Calculated properties

cubic Sr3SnSe4 in Pm-3m
functional: PET-OMAD-S (machine-learned potential)
remark: doubtful: the cell and its end members may not have kept one structure
mixing enthalpy with respect to Fm-3m SnSe and Fm-3m SrSe: 2.239 meV atom⁻¹